Simulation summary

Compound & Symmetry & Functional & Density of states within about 0.4 eV of the Fermi level [states/eV per atom] \\
\hline
AlIn₂Te₄ & I4̄2m, No. 121 & GGA-PBEsol & 0.287 \\